Task: estimate the PBEsol+DMFT result for a (101̄0)-oriented surface of triiron aluminide (Fe₃Al) in P6₃/mmc, No. 194 (thickness t = 8.8 Å).
Answer: largest persistent d-electron local moment in the paramagnet 2.267 μB and max. d-shell μ_inst 2.583 μB